Calculated properties

## MoF6* + Si* -> MoF5* + SiF* on Mo (111)
harmonic transition-state theory on optB88-vdW//rev-vdW-DF2 results
remark: the same calculation in rev-vdW-DF2 missed its lab check on barriers; the path may rise further; only an estimate, as no saddle converged
log10 k_fwd (s⁻¹ per site, unit coverages) at 200 °C: 8.1
log10 k_fwd (s⁻¹ per site, unit coverages) at 300 °C: 8.7
log10 k_fwd (s⁻¹ per site, unit coverages) at 400 °C: 9.1
log10 of the backward rate constant in site⁻¹ s⁻¹ at 300 °C and unit coverages: -4.4

## uncovered (111) face of iridium, O atom (in C10H9Co2O4; bonded to C; O-C 1.14 Å; one of 2 alike) of reacted dicobalt hexacarbonyl tert-butylacetylene (split into C10H9Co2O4 (on Ir), 2 × CO (on Ir) and H (on Ir)), adsorbed at a surface density of 0.63 × 10¹⁴ per cm²
RPBE ΔSCF on r2SCAN+rVV10 geometries results
remark: its lab check passed, but had no case like this; other products may be lower; a charge-transfer final state, so the main line may lie higher
O 1s binding energy (referenced to the Fermi level, calibrated to one measured line): 532.23 eV

## IrSi (Pnma), potassium diffusing by the vacancy mechanism, substitutional on the Si site, paired with a Si vacancy, b < a < c setting
PBEsol on r2SCAN geometries results
remark: the same calculation in r2SCAN missed its lab check; the whole cell distorts, so it may depend on the cell's size; may not be converged with the cell's size; an upper bound
Q at fixed vacancy concentration: 0.39 eV

## the reaction HI* → H* + I* on Si-terminated TaSi2(10-12) precovered with 7.9 Si per nm², 1.53 nm² cell
optB88-vdW//rev-vdW-DF2 results
remark: the same calculation in rev-vdW-DF2 missed its lab check on clean surfaces' barriers
transition-state energy relative to the adsorbed reactant: 0.08 eV
transition-state energy relative to the gas-phase reactant: -0.35 eV
ΔETS relative to the clean surface (gas-phase reference for both): -0.02 eV

## α-cristobalite SiO2(101) surface with 4.9 single silanol groups per nm², band of the O-H stretch of weakly hydrogen-bonded OH bonded to Si (the lower in wavenumber of 2 such; one mode per cell) at the reacting site before the step Hf-O-H* + AlMe3 → Hf-O-AlMe2* + CH4 (earlier: HfCl4 binds at O-H and loses Cl as HCl, then H2O replaces the grafted group's Cl with OH, releasing HCl (three times)), 1.6 nm² supercell
r2SCAN+rVV10 results
remark: such values missed their lab check in r2SCAN+rVV10
harmonic wavenumber: 3683 cm⁻¹
harmonic frequency with H replaced by D: 2683 cm⁻¹

## SiO2 on (1-100)-oriented GaN, Si atom (bonded to 1 H at 1.44 Å and 3 O at 1.59 to 1.60 Å; bonded to the added H; 1.9 Å into the amorphous SiO2 from the interface) at an N vacancy with added 2 H (charge 0; spin moment 1 μB; 0.3 Å into the amorphous SiO2 from the interface) in a stack
HSE06 hybrid DFT results
remark: one small model of the interface; atoms move off their sites; a lower structure may be missing
ground-state IAO charge of Si: 1.63 e

## the reaction AlFI* → AlI* + F* on Al-terminated D023-ZrAl3(110)
optB88-vdW//rev-vdW-DF2 results
remark: the same calculation in rev-vdW-DF2 missed its lab check
transition-state energy relative to the adsorbed reactant: 0.50 eV

## amorphous GaZnO_x (Ga/Zn = 1/1), O atom (bonded to 1 Ga and 2 Zn at 1.84 to 1.96 Å) (the higher in coupling of 2 such), quenched, defect-free, sample ID 5
LAK on r2SCAN geometries results
remark: such values missed their lab check; a learned potential made the glass
C_Q(¹⁷O): 5.49 MHz

## gaseous CoH(iPr-amd)⁺, quintet, cation of: (N,N'-diisopropylacetamidinato)hydridocobalt
PBE0-D3(BJ)//ωB97X-D3(BJ) results
remark: the singlet is spin-contaminated, so the true gap may differ much; a ground state's spin is unsure
Eel(S = 0) − Eel(S = 2): 0.59 eV

## β-Si3N4(0001) surface with 6.0 NH2/nm² and 6.0 NH/nm², reaction N-SiH2(NHtBu)* + N → N-SiH(NHtBu)* + NH (hydrogen abstraction by a radical; following N-H* + SiH2(NHtBu)2 → N-SiH2(NHtBu)* + tBuNH2; the grafted Si is bonded to one NH of the surface), 1.50 nm² surface cell
r2SCAN+rVV10 results
remark: not checked against measurements; no other adsorption site was searched
initial-state adsorption energy ΔE_ads (negative if energetically favourable): -0.17 eV

## a-InGaZnO (In:Ga:Zn = 4:1:1), O atom (neighbours Ga at 1.80 Å (which has 4 O), In at 2.08 Å (5 O), In at 2.11 Å (6 O)), quenched, defect-free, sample ID 5
r2SCAN ΔSCF results
remark: not checked against measurements; a learned potential made the glass
EB(O 1s) − ⟨EB(O 1s, defect-free film)⟩: 0.28 eV

## hafnon (HfSiO4), defect pair of a hydrogen interstitial defect and an aluminum-on-silicon substitution, q = 0
r2SCAN meta-GGA results
remark: such values missed their lab check
initial-state ΔBE(O 1s) vs. defect-free crystal (single atom at r = 0.9 Å from defect center): 1.28 eV
initial-state ΔBE(O 1s) vs. defect-free crystal (single atom at r = 1.9 Å from defect center): -0.74 eV
initial-state ΔBE(O 1s) vs. defect-free crystal (single atom at r = 2.1 Å from defect center): -0.57 eV
initial-state O 1s core-level binding-energy shift relative to the perfect crystal (single atom 2.6 Å from the defect center, lower value of the 2 inequivalent sites at that distance): -0.71 eV
O 1s BE shift vs. defect-free bulk in the initial-state approximation (single atom 2.6 Å from the defect centre, higher-valued of 2 environments at this distance): 0.23 eV
initial-state ΔBE(O 1s) vs. defect-free crystal (single atom at r = 2.7 Å from defect center): 0.09 eV

## parallel bilayer of CdI2-type ZnBr2 on ZrS2 in AbC BcA stacking, sites labeled bottom to top, uppercase for anions and lowercase for cations, strained to the same lattice parameter
rev-vdW-DF2 results
remark: not checked against measurements
Δφ (electrostatic potential in vacuum, above minus below): 58.2 mV
interlayer shear mode frequency in the rigid-layer approximation: 12.9 cm⁻¹
layer-breathing mode (LBM) frequency for rigid layers: 33.6 cm⁻¹

## overall reaction ScI3(g) + (5/4) Si2H6(g) = ScSi(s) + (3/2) SiI2(g) + (15/4) H2(g)
CCSD(T) with measured sublimation enthalpies and rev-vdW-DF2's formation energy of the solid results
enthalpy change of the reaction at 298 K: 2.03 eV

## thermal ALD of Mo2N on Mo/N-terminated β-Mo2N(001) from Mo(CO)6, then H2, then NH3, doses: 10 Pa for 2 s then 100 Pa for 10 s then 100 Pa for 10 s, with 5 s purges
a mean-field microkinetic model on r2SCAN+rVV10//rev-vdW-DF2 (worse than guessing on published processes) results
remark: this model missed its lab check; the model lacks some of a nitride's states, so a lack of growth may be false; growth from the precursor alone may be false; the model has no sink for the precursor's carbon, so any that stays limits growth; saturation is unsure, as dense layers rebuild the surface; no growth of Mo2N; that may be false, as this functional puts deposition too far uphill
net areal density of Mo atoms added per cycle at 100 °C: 0.00 atoms/nm²
net areal density of N atoms added per cycle at 100 °C: 0.00 atoms/nm²
net areal density of Mo atoms added per cycle at 200 °C: 0.00 atoms/nm²
net areal density of N atoms added per cycle at 200 °C: 0.00 atoms/nm²

## monoclinic HfO2, defect pair of a hydrogen interstitial defect and a tantalum-on-hafnium substitution, net magnetization 1 μB (q = +1), 0 μB (q = 0), metastable geometry for q = +1
DD-r2SCAN results
remark: one charge is never the lowest (negative U); a lower electronic state was found; such values missed their lab check
reorganisation energy λ for q = +1, starting at the q = 0 equilibrium geometry: 2.29 eV
reorganisation energy λ for q = 0, starting at the q = +1 equilibrium geometry: 3.45 eV